Calculated properties

At the LDA level, a 2D form of MoSSe shows a conduction band minimum below the vacuum level of 4.4 eV.

At the WC level, a 2D form of Cd2SSe (remark: doubtful) shows a conduction band minimum below the vacuum level of 4.7 eV.

According to r²SCAN, a 2D form of BiSbSTe2 (remark: doubtful) has a conduction band minimum below the vacuum level of 4.3 eV.

At the HSE06@PBE level, a 2D form of YInSe2Cl2 (in the unit cell of YInTe2Cl2) (remark: doubtful) shows a conduction band minimum below the vacuum level of 4.0 eV.

At the r²SCAN level, a sheet of ZrPtSe2Te2 (remark: doubtful) shows a conduction band minimum below the vacuum level of 4.6 eV.

At the PBE0@PBE level, a 2D form of WSSe (+1.6% equibiaxial in-plane strain) (remark: doubtful) shows a conduction band minimum below the vacuum level of 3.6 eV.

According to PBE, a 2D form of W2Se3S (+1% equibiaxial in-plane strain) has a conduction band minimum below the vacuum level of 3.8 eV.

According to PBE, a 2D form of aluminum nitride has a conduction band minimum below the vacuum level of 1.9 eV.